Calculated properties

VCr₃B₃C in Amm2 by PET-OMat-S (machine-learned potential) -> minimum optical phonon frequency ω_min at the Γ point (imaginary modes negative) 215.9 cm^-1
FeCoNi₂B₂ in Fmm2 by MACE-MPA-0 (machine-learned potential) -> minimum optical phonon frequency ω_min at the Γ point (imaginary modes negative) 113.1 cm^-1
TiIrO₄ in Cmmm by MACE-MPA-0 (machine-learned potential) -> minimum optical phonon frequency ω_min at the Γ point (imaginary modes negative) -174.8 cm^-1
In₄GaP₃As₂ in R3m by DFT (PBEsol) -> minimum optical phonon frequency ω_min at the Γ point (imaginary modes negative) 34.04 cm^-1
Hf4CN3 in C2/m by DFT (PBE) -> minimum optical phonon frequency ω_min at the Γ point (imaginary modes negative) 117.0 cm^-1
NiCuSi in F-43m by DFT (PBEsol) -> minimum optical phonon frequency ω_min at the Γ point (imaginary modes negative) 230.4 cm^-1
In₄AlP₃As₂ in Cm by MACE-MPA-0 (machine-learned potential) -> minimum optical phonon frequency ω_min at the Γ point (imaginary modes negative) 51.60 cm^-1
Ru₂Ni in P-3m1 by MACE-MPA-0 (machine-learned potential) -> minimum optical phonon frequency ω_min at the Γ point (imaginary modes negative) 101.5 cm^-1
CrSn₂ in P6₄22 by DFT (PBEsol) -> minimum optical phonon frequency ω_min at the Γ point (imaginary modes negative) 44.38 cm^-1
NiCu₄ in C2/m by MEAM (force field) -> minimum optical phonon frequency ω_min at the Γ point (imaginary modes negative) 128.7 cm^-1
RuNiSi₄ in P4/mmm by PET-OMat-S (machine-learned potential) -> minimum optical phonon frequency ω_min at the Γ point (imaginary modes negative) 125.9 cm^-1
CoNi₂Cu in P4mm by PET-OMat-S (machine-learned potential) -> minimum optical phonon frequency ω_min at the Γ point (imaginary modes negative) 138.3 cm^-1
β-indium monoselenide in P6₃/mmc by PET-OMat-S+D3(BJ) (machine-learned potential) -> minimum optical phonon frequency ω_min at the Γ point (imaginary modes negative) 17.52 cm^-1
HfZrN₂ in P-6m2 by MACE-MPA-0 (machine-learned potential) -> minimum optical phonon frequency ω_min at the Γ point (imaginary modes negative) 149.3 cm^-1
HfTi₂N₃ in P-3m1 by PET-OMAD-S (machine-learned potential) -> minimum optical phonon frequency ω_min at the Γ point (imaginary modes negative) 139.7 cm^-1
Sn₂GeSi in R3m by MACE-MPA-0 (machine-learned potential) -> minimum optical phonon frequency ω_min at the Γ point (imaginary modes negative) 52.37 cm^-1
Fe₂VN₃ in P3m1 by MACE-MPA-0 (machine-learned potential) -> minimum optical phonon frequency ω_min at the Γ point (imaginary modes negative) 67.95 cm^-1
In₂PSb in R3m by SevenNet-l3i5 (machine-learned potential) -> minimum optical phonon frequency ω_min at the Γ point (imaginary modes negative) 45.45 cm^-1
RuCoSi₂ in P4/mmm by DFT (PBEsol) -> minimum optical phonon frequency ω_min at the Γ point (imaginary modes negative) 133.3 cm^-1
ZrSiC2 in P63mc by MACE-MPA-0 (machine-learned potential) -> minimum optical phonon frequency ω_min at the Γ point (imaginary modes negative) 58.95 cm^-1
Cs₂ClBr in R-3m by DFT (PBE) -> minimum optical phonon frequency ω_min at the Γ point (imaginary modes negative) 41.85 cm^-1, direction-averaged optical dielectric constant 2.440
MoSeTe in R3m by PBE+D3(BJ) -> minimum optical phonon frequency ω_min at the Γ point (imaginary modes negative) 139.0 cm^-1
PtBi₂ (platinum dibismuthide) in I4/mmm by PET-MAD-S 1.6 (machine-learned potential) -> minimum optical phonon frequency ω_min at the Γ point (imaginary modes negative) 22.90 cm^-1
PdNiAl₃ in P3m1 by EAM (force field) -> minimum optical phonon frequency ω_min at the Γ point (imaginary modes negative) 84.80 cm^-1